Simulation summary

[DFT-r2SCAN] Sc2Mn3Co in C2/m, no. 12: plasma energy = 3.26 eV, Fermi velocity vF (rms) = 2.90 ×10⁵ m/s, λ × ρ0 = 14.7 ×10⁻¹⁶ Ω m², ħω_p,min = 2.84 eV, largest principal value of ωp = 3.59 eV, resistivity–mean free path product along the best axis = 11.2 ×10⁻¹⁶ Ω m²
[r²SCAN+U] EuNiO3 in Pnma: plasma energy = 2.16 eV, Fermi velocity vF (rms) = 3.34 ×10⁵ m/s, λ × ρ0 = 38.1 ×10⁻¹⁶ Ω m², ħω_p,min = 1.92 eV, largest principal value of ωp = 2.39 eV, resistivity–mean free path product along the best axis = 32.6 ×10⁻¹⁶ Ω m²
[DFT-r2SCAN] Mg2Pd5Bi in I4/mmm, no. 139: plasma energy = 4.67 eV, Fermi velocity vF (rms) = 6.30 ×10⁵ m/s, λ × ρ0 = 15.0 ×10⁻¹⁶ Ω m², ħω_p,min = 4.62 eV, largest principal value of ωp = 4.77 eV, resistivity–mean free path product along the best axis = 14.2 ×10⁻¹⁶ Ω m²
[r²SCAN+rVV10] Ca5As2 in P-1: plasma energy = 0.59 eV, Fermi velocity vF (rms) = 1.96 ×10⁵ m/s, λ × ρ0 = 289 ×10⁻¹⁶ Ω m², ħω_p,min = 0.39 eV, largest principal value of ωp = 0.75 eV, resistivity–mean free path product along the best axis = 192 ×10⁻¹⁶ Ω m²